{"compound": "Cs2OsCl2F4", "space_group": "Fmmm", "method": "r²SCAN+rVV10", "electric field gradient Vzz at Cs [×10²¹ V/m²]": 7.80, "cesium electric field gradient (EFG) asymmetry parameter": 0.37, "absolute value of the nuclear quadrupole coupling constant of cesium [MHz]": 0.647, "maximum cesium nuclear quadrupole resonance (NQR) frequency [MHz]": 0.137, "electric field gradient Vzz at Cl [×10²¹ V/m²]": 16.8, "chlorine electric field gradient (EFG) asymmetry parameter": 0.28}
{"compound": "CaMgAu", "space_group": "Pnma", "method": "r2SCAN meta-GGA", "electric field gradient Vzz at Ca [×10²¹ V/m²]": 1.37, "calcium electric field gradient (EFG) asymmetry parameter": 0.27, "absolute value of the nuclear quadrupole coupling constant of calcium [MHz]": 1.35, "maximum calcium nuclear quadrupole resonance (NQR) frequency [MHz]": 0.287, "electric field gradient Vzz at Mg [×10²¹ V/m²]": -0.56, "magnesium electric field gradient (EFG) asymmetry parameter": 0.24}
{"compound": "Mg6Ga5Sn", "space_group": "Immm", "method": "r2SCAN meta-GGA", "electric field gradient Vzz at Sn [×10²¹ V/m²]": -7.32, "tin electric field gradient (EFG) asymmetry parameter": 0.05}
{"compound": "NpSb", "space_group": "P4/mmm", "method": "r²SCAN+rVV10", "electric field gradient Vzz at Sb [×10²¹ V/m²]": 22.5, "antimony electric field gradient (EFG) asymmetry parameter": 0.10, "absolute value of the nuclear quadrupole coupling constant of antimony [MHz]": 295, "maximum antimony nuclear quadrupole resonance (NQR) frequency [MHz]": 88.3}
{"compound": "NaMnPdO4", "space_group": "Imma", "method": "r²SCAN+U", "electric field gradient Vzz at Na [×10²¹ V/m²]": 0.22, "sodium electric field gradient (EFG) asymmetry parameter": 0.63, "absolute value of the nuclear quadrupole coupling constant of sodium [MHz]": 0.544, "maximum sodium nuclear quadrupole resonance (NQR) frequency [MHz]": 0.289, "electric field gradient Vzz at Mn [×10²¹ V/m²]": -4.77, "manganese electric field gradient (EFG) asymmetry parameter": 0.80}
{"compound": "AgMn(PO4)2", "space_group": "C2/m", "method": "r²SCAN+U", "electric field gradient Vzz at Ag [×10²¹ V/m²]": 8.66, "silver electric field gradient (EFG) asymmetry parameter": 0.70, "electric field gradient Vzz at Mn [×10²¹ V/m²]": -2.75, "manganese electric field gradient (EFG) asymmetry parameter": 0.50, "absolute value of the nuclear quadrupole coupling constant of manganese [MHz]": 22.0, "maximum manganese nuclear quadrupole resonance (NQR) frequency [MHz]": 6.31}
{"compound": "ScCrPt6", "space_group": "P4/mmm", "method": "r2SCAN meta-GGA", "electric field gradient Vzz at Sc [×10²¹ V/m²]": -0.31, "scandium electric field gradient (EFG) asymmetry parameter": 0.00, "absolute value of the nuclear quadrupole coupling constant of scandium [MHz]": 1.62, "maximum scandium nuclear quadrupole resonance (NQR) frequency [MHz]": 0.348, "electric field gradient Vzz at Cr [×10²¹ V/m²]": -1.55, "chromium electric field gradient (EFG) asymmetry parameter": 0.00}
{"compound": "C22H16N2O2", "space_group": "P-1", "method": "r²SCAN+rVV10", "electric field gradient Vzz at O [×10²¹ V/m²]": -15.4, "oxygen electric field gradient (EFG) asymmetry parameter": 0.24, "absolute value of the nuclear quadrupole coupling constant of oxygen [MHz]": 9.52, "maximum oxygen nuclear quadrupole resonance (NQR) frequency [MHz]": 2.82, "electric field gradient Vzz at N [×10²¹ V/m²]": -6.36, "nitrogen electric field gradient (EFG) asymmetry parameter": 0.38}
{"compound": "CaCo2Si4O12", "space_group": "C2", "method": "r²SCAN+U", "electric field gradient Vzz at Ca [×10²¹ V/m²]": 4.51, "calcium electric field gradient (EFG) asymmetry parameter": 0.19, "absolute value of the nuclear quadrupole coupling constant of calcium [MHz]": 4.45, "maximum calcium nuclear quadrupole resonance (NQR) frequency [MHz]": 0.950}
{"compound": "IOCl", "space_group": "P21/c", "method": "r²SCAN+rVV10", "electric field gradient Vzz at I [×10²¹ V/m²]": -175, "iodine electric field gradient (EFG) asymmetry parameter": 0.17, "absolute value of the nuclear quadrupole coupling constant of iodine [MHz]": 2913, "maximum iodine nuclear quadrupole resonance (NQR) frequency [MHz]": 869, "electric field gradient Vzz at Cl [×10²¹ V/m²]": 20.2, "chlorine electric field gradient (EFG) asymmetry parameter": 0.35}
{"compound": "Ce2Ni2In", "space_group": "P4/mbm", "method": "r2SCAN meta-GGA", "electric field gradient Vzz at Ni [×10²¹ V/m²]": 6.69, "nickel electric field gradient (EFG) asymmetry parameter": 0.17, "absolute value of the nuclear quadrupole coupling constant of nickel [MHz]": 26.2, "maximum nickel nuclear quadrupole resonance (NQR) frequency [MHz]": 13.2, "electric field gradient Vzz at In [×10²¹ V/m²]": 7.69, "indium electric field gradient (EFG) asymmetry parameter": 0.00}
{"compound": "Rb3Lu(BO3)2", "space_group": "P-3m1", "method": "r2SCAN meta-GGA", "electric field gradient Vzz at Lu [×10²¹ V/m²]": 7.22, "lutetium electric field gradient (EFG) asymmetry parameter": 0.00, "absolute value of the nuclear quadrupole coupling constant of lutetium [MHz]": 610, "maximum lutetium nuclear quadrupole resonance (NQR) frequency [MHz]": 131, "electric field gradient Vzz at B [×10²¹ V/m²]": 2.66, "boron electric field gradient (EFG) asymmetry parameter": 0.00}
{"compound": "BaSr4Au2O8", "space_group": "I4/mmm", "method": "r2SCAN meta-GGA", "electric field gradient Vzz at Ba [×10²¹ V/m²]": -4.44, "barium electric field gradient (EFG) asymmetry parameter": 0.00, "absolute value of the nuclear quadrupole coupling constant of barium [MHz]": 25.4, "maximum barium nuclear quadrupole resonance (NQR) frequency [MHz]": 12.7, "electric field gradient Vzz at Sr [×10²¹ V/m²]": 6.75, "strontium electric field gradient (EFG) asymmetry parameter": 0.03}
{"compound": "Mg5AuIn2", "space_group": "Pbam", "method": "r2SCAN meta-GGA", "electric field gradient Vzz at In [×10²¹ V/m²]": 7.72, "indium electric field gradient (EFG) asymmetry parameter": 0.57, "absolute value of the nuclear quadrupole coupling constant of indium [MHz]": 144, "maximum indium nuclear quadrupole resonance (NQR) frequency [MHz]": 23.4}
{"compound": "SrO2", "space_group": "C2/c", "method": "r2SCAN meta-GGA", "electric field gradient Vzz at Sr [×10²¹ V/m²]": -1.76, "strontium electric field gradient (EFG) asymmetry parameter": 0.59, "absolute value of the nuclear quadrupole coupling constant of strontium [MHz]": 13.0, "maximum strontium nuclear quadrupole resonance (NQR) frequency [MHz]": 2.10, "electric field gradient Vzz at O [×10²¹ V/m²]": 29.6, "oxygen electric field gradient (EFG) asymmetry parameter": 0.07}
{"compound": "Rb2Mn3O4", "space_group": "C2/c", "method": "r²SCAN+U", "electric field gradient Vzz at Rb [×10²¹ V/m²]": -6.09, "rubidium electric field gradient (EFG) asymmetry parameter": 0.60, "absolute value of the nuclear quadrupole coupling constant of rubidium [MHz]": 19.7, "maximum rubidium nuclear quadrupole resonance (NQR) frequency [MHz]": 10.4}